| formula | space group | case | theory | remark | result |
|---|---|---|---|---|---|
| amorphous InGaO_x (In/Ga = 2/1) | - | O atom (bonded to 3 In; 3.10 Å from the defect) at an O vacancy holding two H (charge 0; as two H on metals; the missing O was bonded to 4 In; nearest metals In at 2.1 Å, In at 2.2 Å, In at 2.6 Å, In at 2.6 Å and In at 3.5 Å) | HSE06 on r²SCAN geometries | such values missed their lab check; a learned potential made the glass | oxygen-17 quadrupolar coupling C_Q 5.05 MHz |
| clean Ge(001)-(2×1) | - | reaction C2H4(g) → C2H4* (addition to dangling bonds; one C atom bonds to each site) at neighbouring atoms of two dimers in one row (bare Ge and bare Ge), lateral cell area of 2.56 nm² | transition-state theory on RPBE//r²SCAN+rVV10 | r2SCAN+rVV10 missed its lab check on barriers | lg(r/s⁻¹) per free surface site, gas → TS, 1 Torr, 300 °C -0.7; lg(r/s⁻¹) per free surface site, gas → TS, 1 Torr, 400 °C -0.3; lg(r/s⁻¹) per free surface site, gas → TS, 1 Torr, 500 °C 0.0 |
| aqueous [PtCl3(OH)]²⁻ | - | square planar, singlet | B3LYP-D4/C-PCM with no outer waters | - | O–H bond length for the most positively charged H 0.970 Å; ZPVE 42.5 kJ mol⁻¹; coordination number of Pt 4 |
| the 180° domain wall on (31-40) in wurtzite AlN | - | an IDB* with a kink every 3½ cells, whose step moves those kinks | DFT-PBEsol | not checked against measurements | σDW 281 mJ/m²; domain-wall migration barrier per unit area 134.5 mJ/m²; change in polarization across the domain wall 267.3 μC cm⁻² |
| a-In–Ga–Zn–O with cation ratio In:Ga:Zn = 1:3:6 | - | Ga atom (with a share of the trapped electrons; neighbours O at 1.88, 1.93 and 1.97 Å; nearest metal Zn at 2.97 Å; 1.75 Å from the defect) at an O vacancy (charge 0; the missing O was bonded to 1 In, 1 Ga and 1 Zn; nearest metals Ga at 1.7 Å, In at 1.8 Å, Zn at 2.5 Å, Zn at 3.3 Å and Zn at 3.5 Å) | DFT-r2SCAN | such values missed their lab check; a learned potential made the glass; the sign means little, as η is near 1 | ⁷¹Ga NMR quadrupolar coupling parameter C_Q 16.5 MHz; electric field gradient asymmetry parameter 0.90 |
| the gas-phase dissociative ionization e⁻ + Pt(CO)2(PH3) → Pt(CO)2 + PH3⁺ + 2 e⁻ | - | - | B2GP-PLYP-D3(BJ)//ωB97X-D3(BJ) | not checked against measurements | thermodynamic threshold (T = 0 K) 10.67 eV |
| FeB-type TiSi | Pnma, orthorhombic | monocrystalline with (100) top facet, current flow in the plane of that facet and normal to [010], zero surface specularity | r²SCAN + a Boltzmann size-effect model | not checked against measurements; its bulk resistivity comes from a calculation that missed its lab check | ρ_film (5 nm, 295 K) 45.4 micro-ohm cm; ρ_film (10 nm, 295 K) 33.7 micro-ohm cm; ρ_film (20 nm, 295 K) 27.1 micro-ohm cm |
| isolated system of one neutral potassium atom and one neutral hafnium atom | - | lowest-lying state found, rV(r)/(Z_1Z_2) in atomic units | scalar-relativistic r²SCAN | not checked against measurements; lacks spin-orbit coupling, which matters here | φ(r = 1.6 Å) 0.00114; φ(r = 1.8 Å) 0.000613; φ(r = 2 Å) 0.000329; φ(r = 2.2 Å) 0.000175; φ(r = 2.4 Å) 8.23e-05; φ(r = 2.6 Å) 2.14e-05 |
| wurtzite-type Al0.67Sc0.33N doped with zinc on 2.08% of the cation sites and oxygen on 2.08% of the anion sites | - | no applied stress, one SQS realization with cell contents Al31Sc16ZnN47O | r²SCAN+rVV10 | - | mean in-plane Born effective charge of N (plane normal to c) -2.75 e; Z*33(N), mean, with axis 3 along c -2.94 e; mean in-plane Born effective charge of O (plane normal to c) -2.34 e; Z*33(O), mean, with axis 3 along c -2.53 e |
| amorphous Al2O3 film surface with an areal OH density of 7.2/nm² | - | reaction [CH3S]* + MoCl5 → Cl* + [CH3S]MoCl4 at a full inhibitor layer of methanethiol (bound by MeSH + OH* → CH3S* + H2O; 4.5 per nm²), less one molecule per cell,, slab cell with a surface area of 1.11 nm² | r²SCAN+rVV10 | not checked against measurements; an unconfirmed saddle; one patch of a glass that a learned potential made; the slab has a lower form | transition-state energy relative to the separated reactants -1.30 eV; activation barrier from the adsorbed state 0.39 eV |
| TiC | Fm-3m, cubic | Co_Ti, chemical potentials bounded by the elemental phases or spontaneous vacancy formation, competing compounds not considered | RPBE on r²SCAN geometries | not checked against measurements | Co impurity formation energy in the Ti-rich limit, referenced to bulk Co 2.82 eV; Co impurity formation energy in the C-rich limit, referenced to bulk Co 2.32 eV |
| the reaction AlH3I* → AlH2I* + H* on Cu(111) | - | - | harmonic transition-state theory on r²SCAN+rVV10//rev-vdW-DF2 | the same calculation in rev-vdW-DF2 missed its lab check on barriers; a bond is so stretched that an adsorbate may be little more than its pieces; the path may not begin at the reactant's pose; the saddle is mainly another motion than the bond's breaking | base-10 logarithm of the forward reaction rate constant in s⁻¹ at 200 °C 12.1; base-10 logarithm of the forward reaction rate constant in s⁻¹ at 300 °C 12.2; base-10 logarithm of the forward reaction rate constant in s⁻¹ at 400 °C 12.2 |
| hafnon (HfSiO4) | - | (B_Si + F_O) complex, charge 0, Cs symmetry, local vibrational mode: the 3rd highest of 3, in a phonon gap | DFT-r2SCAN | its lab check passed, but had no case like this | harmonic vibrational frequency shift on substituting ¹⁰B for the defect's ¹¹B 17.2 1/cm; harmonic wavenumber shift Δν for ¹⁸O-for-¹⁶O substitution at one oxygen atom 1.39 Å from the defect's boron -7.7 1/cm |
| diffusion of the interstitial H along the coincidence interface of Al3Sc(111) with Ti-terminated TiN(111) | - | matched at 1:4 surface cells, rotated by 0°, TiN strained by -3.4% and -3.4% | DFT-r2SCAN | this method missed its lab check; an idealized interface | migration barrier along [10-1] 1.22 eV; migration barrier along [-12-1] 1.22 eV; lowest activation energy for migration along the boundary minus that in the bulk 1.06 eV; migration barrier in the easiest direction minus the bulk's, plus the segregation energy -0.36 eV |
| CsCl-type RuAl(110) with one Si adatom per surface cell | - | periodic surface cell of 101 Å² | DFT-r2SCAN | - | avg. Al-Si bond length, deposit–substrate 2.74 Å; avg. Ru-Si bond length, deposit–substrate 2.26 Å |
| gas-phase reaction Al(iPr-amd)I2 → Al(iPr-amd)I + I | - | iPr-amd: N,N'-diisopropylacetamidinate | optB88-vdW//PBE0-D3(BJ) | not checked against measurements | heat of reaction, ΔH, at 298 K 342.4 kJ mol⁻¹ |